Q: What does r2SCAN give for hexagonal AgYGe [P6<sub>3</sub>mc]?
A: The calculated VBM–CBM gap is 0.00 eV.